Simulation summary

Ga8Sb7P (P3m1); PBEsol; volume: 27.3 Å³ per atom
rhombohedral Ti2SbTe2 (R-3m), free-standing 2D crystal, 2 layers; HSE06+D3(BJ); work function: 4.71 eV
Mg2Hf2Pt3 (R-3m), (10-11) surface, 7.8 Å film; MACE-MPA-0 (machine-learned potential); surface energy: 1.52 J/m²
Au2SnSb (R3m); r²SCAN; volume: 23.6 Å³ per atom
tetragonal Ag2CaGe2 (I4/mmm), (100) facet, 6.4 Å film; PET-OMAD-S (machine-learned potential); surface energy: 0.94 J/m²
monoclinic TiLaO3 (C2/m); AM05 (remark: doubtful: it includes the strain energy of another functional's geometry); formation energy: -3.28 eV per atom
hexagonal Al3Pd2RhHf3 (P-62m), (10-10) facet, 6.2 Å film; HSE06 (remark: doubtful: it includes the strain energy of another functional's geometry); surface energy: 2.13 J/m²
triclinic InCdRbIBr5 (P1); PBEsol; static dielectric constant: 7.3
CoNi4 (I4/m), (101) surface, 8.8 Å film; HSE06 (remark: doubtful: it includes the strain energy of another functional's geometry); surface energy: 1.95 J/m²
rhombohedral UCa3O6 (R-3), neutral hydrogen at an interstitial site, 40-atom cell, from the pure elements; TM (remark: doubtful: it includes the strain energy of another functional's geometry); formation energy: 0.34 eV
monoclinic FeC6N6H8O2 (C2/m), sulfur on the oxygen site, 1 in 4; HISS (remark: doubtful); computed widest gap near the Fermi level: 4.474 eV
hexagonal HfBeSi (P63/mmc), (11-20) facet, 5.5 Å film; PBEsol; work function: 4.52 eV
tetragonal In4AuRh (P4/mmm), (101) facet, 3.7 Å film; PBEsol; work function: 4.03 eV
A15 Fe (Pm-3n), (001) surface, 9.4 Å film; r2SCAN+rVV10; magnetic moment: 2.78 μB per atom
Al4CoIr5, film, in (110) orientation,, about 8 Å thick; HSE06 (remark: doubtful: the cells may be in different spin or electronic states, so their differences needn't come from the stated change); spin polarisation near the Fermi level: 16.78 %
trigonal TlPbRbBr6 (P312), (11-20) facet, 11.3 Å film; PBEsol; electron affinity: 5.05 eV